Simulation summary

Pt$_{2}$TiO$_{6}$ [P2$_{1}$2$_{1}$2, #18] by r²SCAN+U, Reuss's bound at 300 K => Reuss bulk modulus at 300 K by r2SCAN+U 219.6 GPa